With r2SCAN+rVV10//rev-vdW-DF2, we obtain for MoF6 (g) + 3 HCHO (g) = Mo (s) + 3 CO (g) + 6 HF (g) (remark: this method missed its lab check, putting depositions too far uphill) a reaction energy (electronic) of 2.92 eV, a Gibbs free energy of reaction at 200 °C and 1 bar partial pressure of each gas of -0.58 eV, a Gibbs free energy of reaction at 300 °C and 1 bar partial pressure of each gas of -1.28 eV and a Gibbs free energy of reaction at 400 °C and 1 bar partial pressure of each gas of -1.98 eV. Calculations on S substituting for Co at the coincidence interface of Si-terminated CoSi2(111) with Ru(0001) (substituting for Co 1.4 Å from the interface plane, one solute atom per 0.86 nm², matched at 7:13 surface cells, rotated by 5.2°, Ru strained by 2% and 2%) with r2SCAN (remark: not checked against measurements; an idealized interface, with no sites tried inside the Ru) yield an E_seg relative to a substitutional site in bulk CoSi2 (negative if bound) of 0.47 eV. With r2SCAN on r2SCAN+rVV10 geometries, we obtain for an O atom (bonded to 3 Ru of the surface) of adsorbed atomic O on bare Ru(0001) (coverage 0.99 per nm²) a Bader charge on O in the ground state of -0.86 e, an O Bader charge (core-hole state, incl. hole charge) of -0.64 e and a number of electrons gained by the adsorbate on core-hole formation from Bader analysis, which overestimates the charge transfer of 0.79. With HSE06//r2SCAN+rVV10, we obtain for initially clean Si(100)-p(2×2) with buckled dimers after adsorption of 3.4 Cl atoms per nm² (1.18 nm² cell) (remark: r2SCAN+rVV10 missed its lab check on level shifts) an E_VBM − E_vac of the slab of -6.09 eV and an E_CBM − E_vac of the slab of -4.93 eV. Calculations on the surface reaction Mo(NH)Cl2(ads) → MoCl2(ads) + NH(ads) on Mo/N-terminated β-Mo2N(001) with rev-vdW-DF2 yield a r(Mo···N) of the scissile bond in the transition structure of 2.60 Å, an absolute value of the transition-state imaginary frequency, frozen slab of 119 cm-1, a net adsorbate charge at the transition state from Bader analysis of -1.28 e and a zero-point energy contribution to the forward activation barrier of -0.01 eV. With r2SCAN-D4/SMD//B3LYP-D4, we obtain for the aqueous cleavage of the Si-C bond of Si(OH)3-CH2SiH3 (a cluster model of SiC or SiCO) by acid hydrolysis with H3O⁺ (1 further explicit water, etchant at 1 mol/L, dissociative path) (remark: this method missed its lab check; no saddle was found, so a constrained structure stands in for it; with so few waters the separated reactants lie too high, so the etchant seems too reactive) a Gibbs energy of the second transition state relative to the separated reactants (Si-C breaks, 25 °C) of 133.6 kJ/mol and a TS3 free energy referenced to the free reactants (Si-O bond making, 25 °C) of 108.5 kJ/mol. Calculations on the reaction Al(hfac)(CH3)* → Al(CH3)* + hfac* on Al-terminated θ-CuAl2(001) (hfac: hexafluoroacetylacetonate) with harmonic transition-state theory on RPBE//rev-vdW-DF2 (remark: the saddle has no imaginary mode on a rigid slab; the barrier may be too low, as DFT didn't follow the whole path) yield a log10 k_fwd (s⁻¹) at 200 °C of -1.2, a log10 k_fwd (s⁻¹) at 300 °C of 1.4 and a log10 k_fwd (s⁻¹) at 400 °C of 3.2. With r2SCAN+rVV10, we obtain for the reaction S-S + HF → S-F + H-S of one molecule with one S-S bond in amorphous GeS2 (at one 2.02 Å bond picked for a low product and as typical, with the attacked S bonded to 1 S and 1 Ge, and the leaving S to 1 S and 1 Ge at an angle of 105° to the bond) (remark: a learned potential made the glass) a zero-point energy correction to the pre-reaction complex energy (relative to the free gas and the empty glass) of 0.05 eV, a ZPE correction to the TS energy (relative to the gas-phase molecule and the empty glass) of 0.00 eV and a ZPE correction to ΔE_rxn (relative to the separated gas molecule and glass) of 0.02 eV. With B3LYP-D4/C-PCM, we obtain for the fourth transition state in the aqueous cleavage of the Si-Si bond of SiH3-SiH3 (a cluster model of silicon) by F⁻ with NH4⁺ (3 further explicit waters, etchant at 1 mol/L, its parts already together, associative path; at this point: H transfer) a r(Si–Si_leaving) of 4.409 Å and a modulus of the imaginary frequency ωi of 884 cm-1. With RPBE on rescaled r2SCAN geometries, we obtain for cleavage on the (110) plane of tetragonal titanium trialuminide (space group I4/mmm) (D022 structure, cut between atomic planes 1.35 Å apart, with Al outermost on one side and Ti and Al on the other) (remark: not checked against measurements; may be of another magnetic state) an unrelaxed work of separation (both surfaces combined) of 3.47 J/m2 and an ideal cleavage strength (rigid separation, estimated at the opening where the r2SCAN stress peaks) of 22.2 GPa. With PBE0-D3(BJ)/SMD//B3LYP-D4, we obtain for the aqueous reaction H9FN6Si4 (SMILES F[Si]12N[SiH]3N[SiH](N[SiH](N3)N1)N2) + H3PO4 → H12FN6O4PSi4 (SMILES N[SiH]1N[SiH]2N[SiH](N1)N[Si](F)(OP(=O)(O)O)N2) (undissociated molecules at 1 mol/L in pure water, no explicit solvent) (remark: checked against only a few measurements) a G(products) − G(reactants) at 25 °C of -142.2 kJ/mol. Calculations on an O atom (bonded to 1 In, 1 Ga and 1 Zn; 3.74 Å from the defect) at interstitial H (charge +1; as a hydroxyl; nearest metals Ga at 2.4 Å, Ga at 2.6 Å, In at 2.7 Å, In at 2.8 Å and Ga at 2.9 Å) in amorphous InGaZnO4 (cooled at 270 K/ps) with LAK on r2SCAN geometries (remark: such values missed their lab check; a learned potential made the glass) yield a nuclear quadrupole coupling constant C_Q of ¹⁷O of 5.09 MHz. With scalar-relativistic r2SCAN, we obtain for an isolated Rb⁰–Sr⁰ atom pair (lowest electronic state found, positive if the Sr end is positive) a dipole moment at R = 0.3 Å of -0.62 D, a dipole moment at R = 0.35 Å of 0.03 D, a dipole moment at R = 0.4 Å of 0.14 D, a dipole moment at R = 0.45 Å of 0.06 D, a dipole moment at R = 0.5 Å of -0.23 D and a dipole moment at R = 0.6 Å of -0.44 D. With r2SCAN+rVV10, we obtain for a slab model of the orthorhombic Pca21 HfO2 (010) surface (free-standing, 8 cation layers) (polar axis c, in-plane lattice relaxed, with areas as cut, bare) (remark: not checked against measurements) a fraction of the bulk polar displacement present at the slab centre, along the bulk polar direction of 103 %, a modulus of the in-plane polar displacement uIP (cations relative to anions, slab centre) of 0.297 Å and an absolute value of the out-of-plane polar displacement u_OOP (cations relative to anions, slab centre) of 0.000 Å. Calculations on the Cd(Si) defect in alpha-quartz silicon dioxide (space group P3_221) (net spin 1 μB at charge +1 and 0 μB at charge 0) with HSE06 (remark: it has rearranged away from the named sites; the same atoms are lower as another defect; such barriers missed their lab check, and real ones can be far lower) yield a classical thermal barrier for hole capture from the 1D configuration-coordinate model, starting charge state 0 of 0.03 eV and a Marcus barrier for hole capture in charge state 0 of 0.00 eV. With r2SCAN-D4//ωB97X-D3(BJ), we obtain for the reactant-side complex (MoO2Br2 + Si(NH2)3 → MoO2Br + SiBr(NH2)3, gas phase) (doublet; second reactant: a molecular model of a K centre, which is a threefold Si with an unpaired electron; surface modeled: silicon nitride) (remark: not checked against measurements) a ΔH(298 K) relative to separated reactants of -84.9 kJ/mol.